Calculated properties

Mg5Pd (space group P4/mmm, No. 123)
functional: r²SCAN
mean atomic volume: 20 Å³ per atom

Sc2MgPt2 (space group Immm, No. 71)
functional: r²SCAN
mean atomic volume: 19 Å³ per atom